First-principles data

When SrTiF₆ [Fm3̄m] is calculated with HSE06 hybrid DFT, the theoretical least direct gap is 7.16 eV.
When NaCoTiO₄ [P2₁/m] (element: Na, temperature: 600, vacancies: 2) is calculated with PET-MAD corrected by r²SCAN, by classical dynamics (remark: an upper limit), the log10 of Na's tracer diffusion coefficient (or its upper limit) at 600 K with 2% of its sites empty, in dynamics under a potential corrected by DFT is -5.88 cm²/s and the log ionic conductivity of Na (or its upper limit) at 600 K with 2% of its sites empty is -0.91 log₁₀ of S/cm.
When ZnNi₂O₃(O₂) [C2/m] is calculated with r2SCAN meta-GGA, the volume is 10.6 Å³ per atom.
We ran r²SCAN+U, at the ground state's structure on Lu₂SCl₄ [C2/c] and found that its estimated depth of Ce³⁺'s 5d level below the conduction band is 0.79 eV.